Al5P3As2 (I-4m2) was studied in PET-OMAD-S+D3(BJ) (machine-learned potential), where its softest optical mode frequency at q = 0 (negative if unstable) equals 71.08 cm-1.

Co3Fe5 (Cmm2) (at 12 GPa) was studied in DFT-PBEsol, where its average DOS within approximately ±0.2 eV of the Fermi level equals 1.165 states/eV per atom, its spin polarization near the Fermi level equals -25.26 % and its largest local magnetic moment (spin contribution) equals 2.415 μB.

Within GFN1-xTB (tight binding), Ge7Si (P3m1) (uniaxial strain ε = -0.75% along [11-20]) is found to have an elastic strain energy of 0.379 meV/atom and a uniaxial tensile stress (negative in compression) of -0.658 GPa.

LaScAl2O6 (R3) was studied in MACE-MPA-0+D3(BJ) (machine-learned potential), where its ΔH_f equals -3.49 eV atom⁻¹.